Computed values

r2SCAN+rVV10 predicts that cubic K$_{2}$SnCl$_{6}$(100) with a tetragonal Ca$_{2}$ZnN$_{2}$(001) overlayer has a work of separation of 0.57 J/m², a shortest distance across of 2.71 Å and an interface dipole of -1.59 eV.